First-principles data

Compound  Case  Theory  Remark  Result
Cu (111), bare  reaction HfCp(NMe2)3 → C11H22HfN3* + H* (by C-H scission; HfCp(NMe2)3 = (cyclopentadienyl)tris(dimethylamido)hafnium) at a full inhibitor layer of pivalic acid (bound by tBuCOOH → C5H9O2* + ½ H2; 3.4 per nm²), less one molecule per cell,, lateral cell area: 1.48 nm²  rev-vdW-DF2//r²SCAN+rVV10  not checked against measurements; the inhibitors move aside, over an unknown barrier  reaction energy (from the separated reactants to the adsorbed products) 0.01 eV
surface reaction CH2NH2(ads) → CHNH2(ads) + H(ads) on C49-TiSi2(021) with Si termination (lattice parameters a < c < b)  -  RPBE//rev-vdW-DF2  not checked against measurements  reaction energy (each species adsorbed separately) 0.61 eV
decomposition of surface-bound CHCHCHCC to surface-bound CCHCHCC and hydrogen adatom on Mo(111)  -  RPBE//rev-vdW-DF2  not checked against measurements  reaction energy (each species adsorbed separately) 0.04 eV
decomposition of surface-bound WOBr to surface-bound WO and bromine adatom on W(110)  -  r²SCAN+rVV10//rev-vdW-DF2  this method puts whole depositions too far uphill  reaction energy (each species adsorbed separately) 0.47 eV
decomposition of surface-bound NH2N to surface-bound NHN and hydrogen adatom on Ir(111)  -  RPBE//rev-vdW-DF2  not checked against measurements  reaction energy (each species adsorbed separately) -0.01 eV
*CH2C(C)CH + *O → *CH2C(C)C + *OH on Ru(10-15)  -  r²SCAN+rVV10//rev-vdW-DF2  not checked against measurements  reaction energy (each species adsorbed separately) 0.23 eV
Langmuir–Hinshelwood reaction between Si3H8* and Br* giving SiH3SiH2SiH2* and HBr* on Si-terminated TiSi(210) (axis convention b < c < a)  -  rev-vdW-DF2  not checked against measurements; an adsorbate has partly split  reaction energy (each species adsorbed separately) 0.93 eV
reaction of adsorbed Mo(OH) with adsorbed H to give adsorbed Mo and adsorbed H2O on the Si-terminated (110) surface of Mo3Si  -  rev-vdW-DF2  this method puts whole depositions too far uphill  reaction energy (each species adsorbed separately) 0.83 eV
the reaction BHOC(CH3)(CHC(CH3)(O))* → BOC(CH3)(CHC(CH3)(O))* + H* on Ni(111)  -  RPBE//rev-vdW-DF2  not checked against measurements  reaction energy (each species adsorbed separately) -0.11 eV
the reaction Ru(Me-amd)2(CO)2* → Ru(CH3NC(CH3)NCH2)(Me-amd)(CO)2* + H* on Al-terminated RuAl(100)  Me-amd: N,N'-dimethylacetamidinate  r²SCAN+rVV10//rev-vdW-DF2  this method puts whole depositions too far uphill  reaction energy (each species adsorbed separately) -1.74 eV
elementary step CH2N* + * → HCN* + H* on TaSi2(10-12) with Si termination  -  RPBE//rev-vdW-DF2  not checked against measurements; the surface itself rearranges  reaction energy (each species adsorbed separately) 0.32 eV
Si0.5Ge0.5(100) 2×1 with a single Cl bonded to each dimer atom  etch step (*Si)GeCl3 + Cl2(g) → *SiCl + GeCl4(g) (Cl2 breaking the last Ge-Si back bond; once the site has reacted with 2 Cl2), initial bond lengths at one Ge site: Ge–Cl 2.17, 2.17, 2.17 Å, Ge–Si 2.52 Å, cell area 1.22 nm²  r²SCAN+rVV10  not checked against measurements; includes the strain of a crowded layer; one random arrangement of the alloy  reaction energy (from the separated reactants to the separated products) -3.62 eV
reaction NH* + O* → OH* + N* on Co(0001)  -  rev-vdW-DF2  not checked against measurements  reaction energy (each species adsorbed separately) 0.37 eV
Si(111), with one H on each top Si atom  etch step (*Si)SiHCl2 → *SiH + SiCl2(g) (SiCl2 leaving), 1.15 nm² cell  RPBE//r²SCAN+rVV10  not checked against measurements  reaction energy (to the adsorbed products, before desorption) 1.35 eV
hydroxylated m-ZrO2(-111), bridging OH coverage 4.5 nm⁻²  reaction Mo(CO)6 → MoC6O6* (in which its C bonds to the surface's O), lateral cell area: 1.33 nm²  r²SCAN+rVV10  not checked against measurements  reaction energy (from the separated reactants to the adsorbed products) -0.63 eV
reaction cyclo[CH2CH2CH2CH2CH2]* → cyclo[CH2CH2CH2CH2CH]* + H* on Si-terminated ZrSi2(021) (axes c < a < b)  -  r²SCAN+rVV10//rev-vdW-DF2  not checked against measurements  reaction energy (each species adsorbed separately) -0.90 eV
elementary step SiBrI2* + * → SiBrI* + I* on tetragonal WSi2(112) with Si termination  -  rev-vdW-DF2  not checked against measurements  reaction energy (each species adsorbed separately) -0.50 eV
NH2/NH-terminated amorphous Si3N4 (4.3 NH2/nm², 4.3 NH/nm²)  reaction N-H* + PCl3 → N-PCl2* + HCl, lateral cell area: 1.16 nm²  ωB97M-V//r²SCAN+rVV10  not checked against measurements; its edge-sharing tetrahedra may be unusually reactive; one patch of a glass that a learned potential made; the slab has a lower form  reaction energy (from the separated reactants to the separated products) -0.80 eV
decomposition of chemisorbed or physisorbed OSiO to surface-bound SiO and O on Al/Ni-terminated NiAl(110)  -  r²SCAN+rVV10//rev-vdW-DF2  not checked against measurements  reaction energy (each species adsorbed separately) 0.73 eV
NH2(ads) → NH(ads) + H(ads) on Al-terminated γ-TiAl(110)  -  r²SCAN+rVV10//rev-vdW-DF2  not checked against measurements; the slab's lower magnetic state isn't used  reaction energy (each species adsorbed separately) -0.66 eV
amorphous SiO2 with 4.1×10¹⁴ OH/cm²  reaction O-[C4H12NSi]* + Hf(NEtMe)4 → O-Hf(NEtMe)3* + [C4H12NSi]NEtMe (Hf(NEtMe)4 = tetrakis(ethylmethylamido)hafnium) at a full inhibitor layer of bis(dimethylamino)dimethylsilane (bound by SiMe2(NMe2)2 + H* → SiC4H12N* + C2H7N; 2.1 per nm²), lateral cell area: 1.45 nm²  r²SCAN+rVV10  not checked against measurements; one patch of a glass that a learned potential made; the slab has a lower form  reaction energy (from the separated reactants to the adsorbed products) 0.20 eV
CHCHCH* dissociation to CHCCH* + H* over the hexagonal MoSi2(10-11) surface with Si termination  -  optB88-vdW//rev-vdW-DF2  not checked against measurements  reaction energy (each species adsorbed separately) 0.30 eV
otherwise H-covered InN(0001)  reaction Al(CH3)3(g) + NH2* → NH(Al(CH3)2)* + CH4(g) (exchange with a surface group; the two bonds swap partners) at a surface In atom, H on three top atoms in four, a neighbouring In bears H, 1.30 nm² cell  r²SCAN+rVV10  not checked against measurements; other bonds change too; the surface rearranged as it relaxed  reaction energy (from the separated reactants to the separated products) -1.30 eV; reaction energy (from the separated reactants to the adsorbed products, before desorption) -1.42 eV; desorption energy of the gaseous product 0.11 eV
decomposition of chemisorbed or physisorbed Al(CH3)ClF to surface-bound Al(CH3)Cl and F on Al/Ir-terminated IrAl(110)  -  optB88-vdW//rev-vdW-DF2  this method puts whole depositions too far uphill  reaction energy (each species adsorbed separately) 0.76 eV